Simulation summary

crystal & space group & system & functional & remark & result \\
\hline
Cr4GeSe12Si2Sn & - & free-standing 2D crystal & DFT-LDA & doubtful & EA 5.02 eV \\
monoclinic intermetallic BaSrAl4Ga4 & #12 & - & r2SCAN meta-GGA & doubtful: it includes the strain energy of another functional's geometry & E_form -0.43 eV/atom \\